HSE gives TiTaMo₂Ge₂ (titanium tantalum molybdenum germanide) (space group P4mm, tetragonal) a formation energy of -0.32 eV/atom.
r²SCAN predicts that Na₂PdC₂ (sodium palladium carbide) (space group P-3m1, trigonal) (-3.6% [0001] uniaxial strain) has an energy relative to the unstrained cell of 29.49 meV/atom and a uniaxial stress, positive in tension of -15.58 GPa.
TM predicts that Mg₂LaZn₂ intermetallic (space group I4/mmm, tetragonal) (ε_biax = -2% in the (110) plane) has a volume of 21.7 Å³/atom.
SCAN predicts that CsRbV2N4 (space group F-43m) has an electron effective mass of 0.25 m_e.
GGA-PBEsol gives NbW intermetallic (space group Amm2, orthorhombic) a volume of 16.4 Å³/atom.
WC gives VPtAl2 (space group P4/mmm) a density of states within about 0.2 eV of the Fermi level of 0.658 states/eV per atom and a mean Fermi velocity of 3.406 10⁵ m/s.
DFT-LDA gives Pd10ZnHg (space group C2/m) a computed band gap of 0.00 eV.
PET-MAD-S 1.6+D3(BJ) (machine-learned potential) predicts that BeZnGe₂As₄ (space group I-4, tetragonal) (remark: without LO-TO splitting) has a highest zone-center phonon of 521 cm-1.